DFT results

formula  space group  case  method  remark  result
Ge4 S1 Se1 Te2  R3m  (0001) biaxial strain, ε = -1.5%  DFT-r2SCAN  -  lowest optical phonon frequency at Γ (imaginary shown as negative) 39.65 1/cm
Mg1 Pd1 Te1  F$\bar{4}$3m  -  rVV10  -  E$_{form}$ -0.61 eV per atom
Al7 As3 In1 N5  Pm  -  MACE-MPA-0 (machine-learned potential)  -  isotropic aggregate V$_S$ 3.184 km s⁻¹; Debye temperature Θ$_D$ from the average sound velocity 429.7 K
B2 Co2 Mg1  I4/mmm  -  DFT-PBEsol  -  lowest optical phonon frequency at Γ (imaginary shown as negative) 246.8 1/cm; phonon-limited basal-plane resistivity at 300 K 9.718 μΩ-cm; phonon contribution to the c-axis resistivity at 300 K 20.39 μΩ-cm; dimensionless electron–phonon coupling λ$_{el}$-ph 0.140; mean free path of electrons at 300 K 21.00 nm
I4 K2 Mg1  I4/mmm  -  LAK  -  harmonic mean of the directional hole effective masses 1.219 m0
WOBr4  P1  -  HISS+SOC  -  calculated band gap 1.87 eV
Br1 Cl2 F4 I1 K4  Amm2  -  DFT-PBEsol  -  E$_{form}$ -1.90 eV per atom
Cu5 In1  P2/m  -  DFT-PBEsol  doubtful: it relaxed to a cell whose proportions differ from the given one's by over 8%  density of states N(E) averaged over approximately E$_F$ ± 0.4 eV 0.321 states/eV per atom; highest Γ-point phonon frequency of the simulation cell 240.4 1/cm